DFT results

| Formula | Space group | System | Theory | Remark | Result |
|---|---|---|---|---|---|
| ZrCl4 on the bare (010) surface of orthorhombic NiSi (Pnma, b the shortest lattice parameter) | - | not dissociated, surface concentration 0.89E14 cm-2 | rev-vdW-DF2 | not checked against measurements; may include a relaxation of the slab itself; the thin slab distorts; the surface is metastable, as it has a lower form; a bond of the surface opens | adsorption energy E_ads (negative = exothermic) -1.96 eV |
| MoSi2(110) surface step MoO(OH)(a) → MoO2(a) + H(a) (tetragonal phase, Mo/Si-terminated) | - | - | rev-vdW-DF2 | - | d_TS(O-H), breaking bond 1.35 Å; magnitude of the imaginary vibrational wavenumber at the saddle point, slab kept rigid 1326 cm-1; Q_ads^TS (Bader, net) -1.02 e; change in forward activation energy on including zero-point energy -0.15 eV |
| near-interface C dangling bond backed by three Si, SiO2 on the polar faces of 4H-SiC, model 2 | - | 1.0 Å deep in 4H-SiC, interface 2, C-face (000-1) 4H-SiC/SiO2 | HSE | one site in one model; one charge is only metastable; this method failed its lab check | (+1/0) charge transition level above the VBM of 4H-SiC -0.26 eV |
| dried amorphous SiO2, with strained, exposed Si and 1.4 free OH per nm² | - | reaction PH3 → PH2* + H* (with the H going to the surface's O, opening one of the surface's Si-O bonds), 1.45 nm² cell, gas at 10 Pa | transition-state theory on rev-vdW-DF2//r²SCAN+rVV10 | this method missed its lab check on sticking probabilities; one patch of a glass that a learned potential made; the slab has a lower form | Arrhenius activation energy of the surface reaction starting from the adsorbed state at 250 °C 0.89 eV; log10 of the forward rate constant from the adsorbed state (s⁻¹) at 250 °C 3.7; log10 of the reverse rate constant in s⁻¹ at 250 °C -0.7; log₁₀ of the forward reaction rate per surface site (s⁻¹) at 250 °C, back reaction ignored -2.6 |
| monoclinic ZrO2 | P2_1/c | zinc dopant on a zirconium site, defect charge -2, concentration 1e20 cm⁻³, carrier-phonon scattering not included | r²SCAN + T-matrix and Boltzmann transport | this method missed its lab check on dopants that give free carriers; the defect's scattering is probably a little low; the host's anharmonic force constants fit less well than usual | ⟨τ_ph-def⁻¹⟩ at 1.5 THz (IFC perturbation only) 6.9 ns⁻¹; ⟨τ_ph-def⁻¹⟩ at 2 THz (IFC perturbation only) 42 ns⁻¹; ⟨τ_ph-def⁻¹⟩ at 3 THz (IFC perturbation only) 140 ns⁻¹; ⟨τ_ph-def⁻¹⟩ at 4 THz (IFC perturbation only) 120 ns⁻¹; ⟨τ_ph-def⁻¹⟩ at 6 THz (IFC perturbation only) 120 ns⁻¹; ⟨τ_ph-def⁻¹⟩ at 8 THz (IFC perturbation only) 130 ns⁻¹ |
| θ-Al2O3 | C2/m | vacancy on the oxygen sublattice, charge +1, spin 1/2, on the O site with 3 Al at a mean 1.83 Å, about Cs symmetry, nucleus: O with 3 Al at 1.75 to 1.89 Å, 3.18 Å from the atom with the most spin, mean of 2 alike | HSE | this charge is never the stable one | p-projected spin magnetization within the atom's PAW sphere 0.010 electrons |
| gas-phase dissociation MoCl4(OMe) → MoCl3(OMe) + Cl | - | - | B2GP-PLYP-D3(BJ)//ωB97X-D3(BJ) | not checked against measurements | bond cleavage energy at 0 K 2.53 eV |
| gaseous SiMe2(NMe2)2 | - | name: bis(dimethylamino)dimethylsilane | ωB97X-D3(BJ) | - | distance from the silicon centre to a ligand carbon atom 1.873 Å; distance from the silicon centre to a ligand nitrogen atom 1.726 Å; C–Si–C interatomic angle 108 °; smallest C–Si–N valence angle 108 °; largest carbon–silicon–nitrogen bond angle 113 °; N–Si–N interatomic angle 106 ° |
| reaction Ta(N(CH3)2)5* + H* → Ta(N(CH3)2)4* + HN(CH3)2* on Al-terminated Al3Ta(110) | - | - | harmonic transition-state theory on r²SCAN+rVV10//rev-vdW-DF2 | the same calculation in rev-vdW-DF2 missed its lab check on barriers; the saddle is only one stage's, and another may be higher; a lower minimum lies just before the saddle; DFT didn't follow the whole path | lg(k_f/s⁻¹) at 200 °C, site-normalised, unit coverages 3.6; lg(k_f/s⁻¹) at 300 °C, site-normalised, unit coverages 5.1; lg(k_f/s⁻¹) at 400 °C, site-normalised, unit coverages 6.2 |
| gas-phase reaction WCl5(NiPr2) → WCl5 + NiPr2 | - | - | a collision-limit estimate on ωB97M-V//PBE0-D3(BJ) | not checked against measurements; unsure, as CCSD(T) disagrees; spin-orbit coupling is treated only roughly | upper-bound log10 k(p→∞) at 200 °C, with k in s⁻¹ 3.9; upper-bound log10 k(p→∞) at 300 °C, with k in s⁻¹ 6.8; upper-bound log10 k(p→∞) at 400 °C, with k in s⁻¹ 8.8 |
| amorphous InGaZnO4 | - | O atom (bonded to 1 In, 1 Ga and 1 Zn; 3.45 Å from the defect) at interstitial H (charge -1; as a hydroxyl; nearest metals Ga at 2.5 Å, Ga at 2.5 Å, Ga at 2.8 Å, Ga at 2.9 Å and In at 3.0 Å) | r²SCAN | not checked against measurements; a learned potential made the glass; metals trap two of the electrons, and in HSE06 such forms are almost never as stable as charge +1; includes a lasting rearrangement of the glass; without the cell's charged background, about 0.2 eV higher per unit of positive charge; with the core hole its sign may differ | O 1s XPS binding energy shift (initial-state approximation) referenced to the mean of all O sites in the defect-free film -0.37 eV; initial-state contribution to the O 1s binding energy shift, referenced to the same atom with no defect present -0.16 eV |
| amorphous In-Ga-Zn-O (In:Ga:Zn = 1:4:1) | - | In atom (neighbours O at 2.09, 2.14, 2.24, 2.25, 2.37 and 2.39 Å; nearest metal Ga at 3.14 Å; 4.68 Å from the defect) at an O vacancy (charge +1; the missing O was bonded to 1 In, 2 Ga and 1 Zn; nearest metals Ga at 1.8 Å, In at 2.3 Å, Zn at 2.7 Å, Ga at 2.8 Å and Zn at 3.2 Å) | LAK on r²SCAN geometries | not checked against measurements; a learned potential made the glass; the isotropic part lacks core polarization; this form is never the stable one in HSE06 | isotropic part of the ¹¹⁵In hyperfine tensor 70.5 MHz; weakest principal hyperfine coupling to the indium-115 nucleus 69.7 MHz; ¹¹⁵In HFCC (intermediate-magnitude principal component) 69.9 MHz; largest-magnitude eigenvalue of the In-115 hyperfine matrix 71.8 MHz |
| wurtzite-structure GaN containing 4.17 at.% strontium and 4.17 at.% tin relative to total cations | - | σ = 0, single SQS configuration, Ga44Sr2Sn2N48 | r²SCAN+rVV10 | - | volume per cation site 23.52 Å³; lattice parameter ratio c/a 1.624; average internal cell parameter u, in units of c 0.3776 |
| outward C diffusion at Ru(10-10) | - | carbon at 1.4 atoms/nm², resurfacing from the most favorable site at most 2.15 Å deep to the most favorable surface site | rev-vdW-DF2 | a lower route may have been missed | overall classical barrier height (ZPE excluded) 0.22 eV; ΔE_ZPE (transition state minus initial state) -0.02 eV; preexponential factor A at 300 °C 7e+12 s⁻¹ |
| clean (110) surface of NiAl | - | intact adsorbed GaEt3, surface coverage 1.08 nm⁻² | r²SCAN on r²SCAN+rVV10 geometries | at best metastable, as a reacted form is lower | work function after adsorption 4.22 eV |
| Si32P4O74 model of phosphosilicate glass with one phosphorus atom per eight silicon atoms | - | reaction P=O + HF → P(F)-OH of one molecule with one P=O bond, at one 1.45 Å bond picked for a low product, with the attacked P bonded to 4 O, and the double bond's O to 1 P | PBE0-D3(BJ) on r²SCAN+rVV10 geometries | the glass is a bond-switching model | computed band gap E_g at Γ of the pristine host (no molecule present) 7.85 eV; computed HOMO–LUMO gap of the reactant-complex cell at Γ 7.90 eV; computed E_g(Γ) at the transition state 7.93 eV; computed E_g(Γ) of the product cell 7.91 eV |
| amorphous In-Ga-Zn-O (In:Ga:Zn = 3:1:2) | - | In atom (bonded to 5 O at 2.08 to 2.16 Å), undefected host, quenched structure no. 1 | r²SCAN | such values missed their lab check, which had only other elements; a learned potential made the glass | ¹¹⁵In quadrupole coupling C_Q (eQV_zz/h) -220 MHz; asymmetry η_Q of the quadrupole coupling tensor 0.49 |
| the gas-phase ion-pair formation e⁻ + ZrCl(OMe)3 → ZrCl(OMe)2⁺ + OCH3⁻ + e⁻ | - | - | B2GP-PLYP-D3(BJ)//ωB97X-D3(BJ) | not checked against measurements | thermochemical threshold at 0 K 9.89 eV |
| amorphous In-Ga-Zn oxide (In:Ga:Zn = 1:3:6) | - | O atom (bonded to 2 Ga and 1 Zn at 1.81 to 2.02 Å), defect-free, quenched sample 1 | r²SCAN with semicore states | such values missed their lab check; a learned potential made the glass; the sign means little, as η is near 1 | nuclear quadrupole coupling constant C_Q of ¹⁷O -4.10 MHz |
| MgO in the B1 (NaCl) phase | - | epitaxial (111) film, -2% in-plane biaxial strain, R-3m symmetry | GGA-PBEsol | not checked against measurements | strain energy referenced to the fully relaxed, stress-free cell 19.4 meV per formula unit; mean biaxial stress (negative if compressive) -8.6 GPa |
| dissociative attachment process e + CF3OCH3 → H⁻ + CF3OCH2 in the gas phase | - | parent molecule: methyl trifluoromethyl ether | CCSD(T)//ωB97X-D3(BJ) | not checked against measurements | thermochemical threshold at 0 K 3.56 eV |
| amorphous In-Ga-Zn-O (In:Ga:Zn = 2:1:2) | - | O atom (bonded to 2 In and 1 Zn; to 2 In and 2 Zn without the defect; 3.62 Å from the defect) at an O vacancy holding two H (charge +2; as one H on metal and a hydroxyl; the missing O was bonded to 1 In, 1 Ga and 2 Zn; nearest metals Zn at 1.8 Å, Zn at 2.0 Å, Ga at 2.2 Å, In at 2.9 Å and Zn at 3.3 Å) | r²SCAN | not checked against measurements; a learned potential made the glass; without the cell's charged background, about 0.2 eV higher per unit of positive charge; with the core hole its sign may differ | O 1s XPS binding energy shift (initial-state approximation) referenced to the mean of all O sites in the defect-free film -0.19 eV; initial-state contribution to the O 1s binding energy shift, referenced to the same atom with no defect present 0.16 eV |
| the gas-phase reaction SiH2Br2 → SiHBr + HBr | - | - | ωB97M-V in PySCF | this method missed its lab check on main-group barriers | ΔH‡(298 K), single step 272.8 kJ/mol |
| amorphous indium gallium oxide with an atomic In:Ga ratio of 1:5 | - | In atom (neighbours O at 2.09, 2.13, 2.16 and 2.20 Å; nearest metal Ga at 3.25 Å; 1.96 Å from the defect) with the most spin in its sphere at an O vacancy (charge +1; the missing O was bonded to 1 In and 2 Ga; nearest metals Ga at 1.8 Å, In at 2.0 Å, Ga at 2.5 Å, Ga at 3.4 Å and Ga at 3.5 Å) | HSE06 on r²SCAN geometries | a learned potential made the glass | s-orbital spin population in the atom's PAW sphere 0.145 electrons; p-projected spin density integrated over the atomic PAW sphere 0.063 electrons; net spin of d character in the atom's projector augmented-wave sphere 0.012 electrons |